Calculations on a surface Si atom (bonded to 3 Si, and to C of the adsorbate; 1.1 Å below the adsorbate-free surface's top heavy atom) beside reacted AlMe3 (split into C2H6Al (on Si) and CH3 (on Si)) on bare 2×2 adatom–rest-atom reconstructed (111) face of Si (coverage 0.65 × 10¹⁴ cm⁻²) with r2SCAN ΔSCF on r2SCAN+rVV10 geometries (remark: its lab check passed, but had no case like this; the real surface's full reconstruction is left out; other products may be lower) yield a Si 2p3/2 BE (vs. E_vac of the adsorbate-free surface, one-point calibration to experiment) of 104.13 eV, a Si 2p3/2 BE shift from the substrate signal of 0.06 eV, a ΔBE_initial(Si 2p3/2) vs. substrate peak of -0.18 eV and a screening component of the substrate-referenced silicon 2p3/2 binding-energy shift of 0.24 eV.